Computed values

Crystal & Space group & Case & Theory & Remark & Result \\
\hline
YHfB$_4$ & Immm & - & vdW-DF-cx & - & N(E) within ~0.2 eV of E$_F$ 0.206 states/eV per atom \\
TiGeSi & C2/c & - & optB88-vdW & - & atomic volume 15.4 A^3/atom \\
Fe$_2$RuAl$_3$ & P4/mmm & - & SevenNet-l3i5 (machine-learned potential) & - & Γ-point frequency of the computational cell's topmost phonon branch 400.8 cm^-1 \\
CaAuSb & P6$_3$mc & uniaxial [1$\bar{1}$00] strain of +2.4%, laterally clamped & PBEsol & - & N(E) within ~0.2 eV of E$_F$ 0.068 states/eV per atom; E$_{strained}$ − E$_{unstrained}$ 5.285 meV per atom; uniaxial stress (+ tensile, − compressive) 2.855 GPa \\
Zr$_4$AuAlN$_2$ & P$\bar{6}$m2 & - & r2SCAN & - & atomic volume 16.5 A^3/atom \\
ScZnRhO$_4$ & Imma & biaxially strained by +0.75% in the (100) plane & HSE06 & - & theoretical direct band gap 2.609 eV \\
In$_2$TlAl$_2$Sb$_5$ & Imm2 & - & LDA & - & G$_H$ 24.82 GPa; Young's modulus E in the Hill approximation 63.53 GPa; VRH Poisson's ratio 0.280; longitudinal wave velocity of the polycrystalline aggregate 3.766 km s⁻¹; shear sound speed (polycrystalline) 2.083 km s⁻¹; Θ$_D$ (elastic) 218.0 K \\
TaCu3 & P-6m2 & - & rMS-RPBEl & doubtful: it includes the strain energy of another functional's geometry & ΔE$_f$ 0.18 eV per atom \\
Sc4B2SbTe & P-6m2 & - & PBEsol & - & lowest optical phonon frequency at Γ (imaginary shown as negative) 63.06 cm^-1 \\
Mn2FeCoAs8 & C2/m & - & rVV10 & - & N(E) within ~0.4 eV of E$_F$ 0.476 states/eV per atom; spin polarization near E$_F$ -34.58 %; largest local magnetic moment (spin contribution) 0.841 μB \\
InB$_5$P$_6$ & R3 & - & PET-OMat-S (machine-learned potential) & - & G$_H$ 102.0 GPa; Young's modulus E in the Hill approximation 241.3 GPa; elastic constant C$_{11}$ 267.3 GPa; elastic constant C$_{12}$ 75.04 GPa; elastic constant C$_{13}$ 36.18 GPa; elastic constant C$_{33}$ 311.4 GPa \\
InGaAlP3 & Cmc21 & - & r2SCAN & - & atomic volume 22.1 A^3/atom \\